Q: What does DFT (LDA) give for the (110) surface of MgTiAuAg (F-43m) (11.4 Å film)?
A: The density of states within about 0.2 eV of the Fermi energy is 0.731 states/eV per atom.

Q: What does DFT-HSE06 give for tetragonal Al2Ni4TiSc (P4/mmm, No. 123)?
A: The density of states within about 0.4 eV of the Fermi energy is 0.446 states/eV per atom.

Task: estimate the DFT-r2SCAN result for the (110) surface of cubic InAgPtSc (F-43m, No. 216) (slab thickness = 11.6 Å).
Answer: work function Φ 4.16 eV

Task: estimate the DFT-r2SCAN result for silicon incorporated on the aluminum sublattice (Si_Al) (next to 6 Al, 3 Mo and 3 Nb) in trigonal Al2Mo3NbC2 (P3m1, No. 156) (on 1 of 8 sublattice sites).
Answer: substitution energy 0.42 eV

Q: What does DFT-PBEsol give for a neutral palladium-on-aluminum antisite defect (Pd_Al) in tetragonal AlAgPdPt (P4mm, No. 99) (32-atom supercell, referenced to the pure elements)?
A: The formation energy E_f is 2.10 eV.

Q: What does r²SCAN+SOC give for hexagonal InHf3N2 (P63/mmc, No. 194)?
A: The density of states within about 0.4 eV of the Fermi energy is 0.411 states/eV per atom.

Task: estimate the DFT-PBEsol result for the (110) surface of cubic AuRhMg2 (Fm-3m, No. 225) (slab thickness = 6.7 Å).
Answer: surface formation energy 1.29 J/m^2

Task: estimate the DFT (LDA) result for a neutral sulfur-site vacancy (V_S) (next to 1 Hg and 3 Zn) in monoclinic ZnHg2STe2 (Cm, No. 8) (supercell size: 36 atoms).
Answer: computed E_LUMO − E_HOMO 0.049 eV

Task: estimate the DFT (LDA) result for the (001) surface of cubic AlMo (Fd-3m, No. 227) (slab thickness = 9.3 Å) (remark: doubtful: it includes the strain energy of another functional's geometry).
Answer: surface formation energy 2.57 J/m^2

Task: estimate the SCAN+rVV10 result for the (100) surface of UAsTe (P4/nmm) (6.1 Å film) (remark: doubtful: it includes the strain energy of another functional's geometry).
Answer: surface formation energy 0.89 J/m^2

Q: What does DFT-PBEsol give for a neutral Ta vacancy (site 3 of 7) in Ta13Nb3 (Amm2) (32-atom cell, Ta-rich)?
A: The formation energy E_f is 3.00 eV.

Q: What does DFT-r2SCAN give for the (11-20) surface of hexagonal PbSe (P63/mmc, No. 194) (slab thickness = 4.2 Å)?
A: The computed band gap Eg is 1.56 eV.
Measurements on bulk PbSe (cubic, Fm-3m) find a band gap of 0.28 eV.